Computed values

Crystal; Space group; System; Method; Lattice thermal conductivity [W/(m K)]; Isotopically pure lattice thermal conductivity [W/(m K)]; Lattice thermal conductivity in 100 nm grains [W/(m K)]; Lattice thermal diffusivity [mm²/s]; Isochoric heat capacity [MJ/(m³ K)]; Heat capacity weighted anharmonic linewidth percent of frequency
SrGd2O4; Fd-3m, No. 227; T/K = 600; r2SCAN meta-GGA; 5.7; 5.7; 3.4; 2.5; 2.28; 4.5